MgIr in Cmmm, orthorhombic was studied in r²SCAN, where its imaginary part of the interband dielectric function at 3 eV equals 12 and its imaginary part of the interband dielectric function at 5 eV equals 8.4.
Within HSE06, SrMgF4 in Cmcm is found to have a theoretical minimum direct energy gap of 8.77 eV and a theoretical band-gap energy (incl. SOC) of 8.69 eV.
Within r²SCAN, brannerite-type magnesium metavanadate in C2/m, monoclinic is found to have an elastic stiffness constant C44 of 59.6 GPa, an elastic stiffness constant C55 of 50.4 GPa, an elastic stiffness constant C66 of 55.7 GPa, an elastic stiffness constant C15 of -14.0 GPa, an elastic stiffness constant C25 of -41.2 GPa and an elastic stiffness constant C35 of -49.0 GPa.
MnSc2S4 in C2/m, monoclinic was studied in r²SCAN, where its absolute value of the nuclear quadrupole coupling constant of scandium equals 1.86 MHz and its highest zero-field quadrupole resonance frequency of the Sc nuclei equals 0.398 MHz.